crystal & symmetry & method & result \\
\hline
hexagonal Ba$_2$CuZnSn$_2$ & P$\bar{6}$m2 & r2SCAN & modulus of the copper nuclear quadrupole coupling e²Qq/h 19.4 MHz; Cu NQR frequency ν$_{NQR}$ (highest line) 9.72 MHz; V$_{zz}$ at the Zn nucleus 8.46 ×10²¹ V/m²; electric field gradient asymmetry η at the zinc nucleus 0.00; modulus of the zinc nuclear quadrupole coupling e²Qq/h 25.0 MHz; Zn NQR frequency ν$_{NQR}$ (highest line) 7.49 MHz \\
monoclinic Na$_2$SrMnBr$_8$ & P2/m & r²SCAN+U+rVV10 & modulus of the strontium nuclear quadrupole coupling e²Qq/h 40.7 MHz; Sr NQR frequency ν$_{NQR}$ (highest line) 6.74 MHz; V$_{zz}$ at the Mn nucleus -2.15 ×10²¹ V/m²; electric field gradient asymmetry η at the manganese nucleus 0.09; modulus of the manganese nuclear quadrupole coupling e²Qq/h 17.2 MHz; Mn NQR frequency ν$_{NQR}$ (highest line) 5.15 MHz \\
P2-type NaCoO$_2$ & - & r²SCAN+U & modulus of the cobalt nuclear quadrupole coupling e²Qq/h 6.80 MHz; Co NQR frequency ν$_{NQR}$ (highest line) 1.46 MHz; V$_{zz}$ at the O nucleus -3.13 ×10²¹ V/m²; electric field gradient asymmetry η at the oxygen nucleus 0.00; modulus of the oxygen nuclear quadrupole coupling e²Qq/h 1.94 MHz; O NQR frequency ν$_{NQR}$ (highest line) 0.581 MHz \\
rhombohedral Mg$_2$ZnAl$_3$ & R$\bar{3}$m & r2SCAN & modulus of the zinc nuclear quadrupole coupling e²Qq/h 5.84 MHz; Zn NQR frequency ν$_{NQR}$ (highest line) 1.75 MHz; V$_{zz}$ at the Al nucleus -0.38 ×10²¹ V/m²; electric field gradient asymmetry η at the aluminum nucleus 0.29; modulus of the aluminum nuclear quadrupole coupling e²Qq/h 1.33 MHz; Al NQR frequency ν$_{NQR}$ (highest line) 0.394 MHz \\
La2Cu3InGa4 & P-4m2 & r2SCAN & modulus of the indium nuclear quadrupole coupling e²Qq/h 138 MHz; In NQR frequency ν$_{NQR}$ (highest line) 23.0 MHz \\
BaZn2Si2O7 & Cmcm & r2SCAN & modulus of the zinc nuclear quadrupole coupling e²Qq/h 3.45 MHz; Zn NQR frequency ν$_{NQR}$ (highest line) 0.937 MHz; V$_{zz}$ at the Si nucleus 3.11 ×10²¹ V/m²; electric field gradient asymmetry η at the silicon nucleus 0.59 \\
tetragonal TiNi$_9$Zn$_2$ & P4/mmm & r2SCAN & modulus of the zinc nuclear quadrupole coupling e²Qq/h 0.568 MHz; Zn NQR frequency ν$_{NQR}$ (highest line) 0.170 MHz \\
tetragonal Ti$_2$Pd$_9$Al & P4/mmm & r2SCAN & modulus of the aluminum nuclear quadrupole coupling e²Qq/h 0.169 MHz; Al NQR frequency ν$_{NQR}$ (highest line) 0.051 MHz \\
Mg(NO3)2·6H2O & P21/c & r²SCAN+rVV10 & modulus of the magnesium nuclear quadrupole coupling e²Qq/h 1.21 MHz; Mg NQR frequency ν$_{NQR}$ (highest line) 0.348 MHz \\
tetragonal Sr$_2$ZnRhO$_6$ & I4/m & r2SCAN & modulus of the zinc nuclear quadrupole coupling e²Qq/h 4.08 MHz; Zn NQR frequency ν$_{NQR}$ (highest line) 1.22 MHz; V$_{zz}$ at the Rh nucleus 1.49 ×10²¹ V/m²; electric field gradient asymmetry η at the rhodium nucleus 0.00 \\
monoclinic Bi$_2$(AsO$_5$)(OH) & Cm & r2SCAN & modulus of the hydrogen nuclear quadrupole coupling e²Qq/h 0.286 MHz; H NQR frequency ν$_{NQR}$ (highest line) 0.216 MHz; V$_{zz}$ at the As nucleus -1.42 ×10²¹ V/m²; electric field gradient asymmetry η at the arsenic nucleus 0.95; modulus of the arsenic nuclear quadrupole coupling e²Qq/h 10.7 MHz; As NQR frequency ν$_{NQR}$ (highest line) 6.11 MHz \\
orthorhombic LiNiGeO$_4$ & Imma & r²SCAN+U & modulus of the nickel nuclear quadrupole coupling e²Qq/h 21.7 MHz; Ni NQR frequency ν$_{NQR}$ (highest line) 10.9 MHz; V$_{zz}$ at the Ge nucleus -3.99 ×10²¹ V/m²; electric field gradient asymmetry η at the germanium nucleus 0.75; modulus of the germanium nuclear quadrupole coupling e²Qq/h 18.9 MHz; Ge NQR frequency ν$_{NQR}$ (highest line) 3.00 MHz \\
tetragonal Cs$_2$EuCl$_4$ & I4/mmm & r²SCAN+rVV10 & modulus of the europium nuclear quadrupole coupling e²Qq/h 38.1 MHz; Eu NQR frequency ν$_{NQR}$ (highest line) 11.4 MHz \\
tetragonal La$_3$Ru$_2$Pd & P4/mmm & r2SCAN & modulus of the palladium nuclear quadrupole coupling e²Qq/h 5.37 MHz; Pd NQR frequency ν$_{NQR}$ (highest line) 1.61 MHz \\
rhombohedral La$_2$NiSnO$_6$ & R$\bar{3}$ & r²SCAN+U & modulus of the nickel nuclear quadrupole coupling e²Qq/h 0.406 MHz; Ni NQR frequency ν$_{NQR}$ (highest line) 0.205 MHz; V$_{zz}$ at the Sn nucleus 2.09 ×10²¹ V/m²; electric field gradient asymmetry η at the tin nucleus 0.00; V$_{zz}$ at the O nucleus 5.53 ×10²¹ V/m²; electric field gradient asymmetry η at the oxygen nucleus 0.29 \\
orthorhombic GdRuGe & Pnma & r2SCAN & modulus of the ruthenium nuclear quadrupole coupling e²Qq/h 74.8 MHz; Ru NQR frequency ν$_{NQR}$ (highest line) 22.1 MHz; V$_{zz}$ at the Ge nucleus 5.52 ×10²¹ V/m²; electric field gradient asymmetry η at the germanium nucleus 0.39; modulus of the germanium nuclear quadrupole coupling e²Qq/h 26.1 MHz; Ge NQR frequency ν$_{NQR}$ (highest line) 4.30 MHz \\
hexagonal Ba$_2$CaZn$_6$ & P6/mmm & r2SCAN & modulus of the calcium nuclear quadrupole coupling e²Qq/h 0.213 MHz; Ca NQR frequency ν$_{NQR}$ (highest line) 0.046 MHz; V$_{zz}$ at the Zn nucleus 6.61 ×10²¹ V/m²; electric field gradient asymmetry η at the zinc nucleus 0.18; modulus of the zinc nuclear quadrupole coupling e²Qq/h 19.5 MHz; Zn NQR frequency ν$_{NQR}$ (highest line) 5.81 MHz \\
Ca2La2Y & P-3m1 & r2SCAN & modulus of the lanthanum nuclear quadrupole coupling e²Qq/h 8.02 MHz; La NQR frequency ν$_{NQR}$ (highest line) 1.72 MHz; V$_{zz}$ at the Y nucleus 3.12 ×10²¹ V/m²; electric field gradient asymmetry η at the yttrium nucleus 0.00 \\
tetragonal SrLa$_2$YRu & P4/mmm & r2SCAN & modulus of the ruthenium nuclear quadrupole coupling e²Qq/h 44.1 MHz; Ru NQR frequency ν$_{NQR}$ (highest line) 13.2 MHz \\
tetragonal KIn$_4$I$_5$ & I4/m & r²SCAN+rVV10 & modulus of the indium nuclear quadrupole coupling e²Qq/h 10.1 MHz; In NQR frequency ν$_{NQR}$ (highest line) 1.67 MHz \\
rhombohedral Mn$_2$RuN & R3m & r2SCAN & modulus of the nitrogen nuclear quadrupole coupling e²Qq/h 0.404 MHz; N NQR frequency ν$_{NQR}$ (highest line) 0.347 MHz \\
triclinic TlAg$_2$TcCl$_8$ & P$\bar{1}$ & r²SCAN+rVV10 & modulus of the technetium nuclear quadrupole coupling e²Qq/h 10.1 MHz; Tc NQR frequency ν$_{NQR}$ (highest line) 1.68 MHz \\
monoclinic SrPdZrTe$_3$ & P2$_1$/m & r²SCAN+rVV10 & modulus of the palladium nuclear quadrupole coupling e²Qq/h 30.3 MHz; Pd NQR frequency ν$_{NQR}$ (highest line) 9.05 MHz; V$_{zz}$ at the Zr nucleus -3.27 ×10²¹ V/m²; electric field gradient asymmetry η at the zirconium nucleus 0.47; modulus of the zirconium nuclear quadrupole coupling e²Qq/h 13.9 MHz; Zr NQR frequency ν$_{NQR}$ (highest line) 4.01 MHz \\
hexagonal Zr$_3$NiIrAuZn$_3$ & P$\bar{6}$ & r2SCAN & modulus of the nickel nuclear quadrupole coupling e²Qq/h 23.8 MHz; Ni NQR frequency ν$_{NQR}$ (highest line) 11.9 MHz; V$_{zz}$ at the Zn nucleus 2.84 ×10²¹ V/m²; electric field gradient asymmetry η at the zinc nucleus 0.95; modulus of the zinc nuclear quadrupole coupling e²Qq/h 8.38 MHz; Zn NQR frequency ν$_{NQR}$ (highest line) 2.23 MHz \\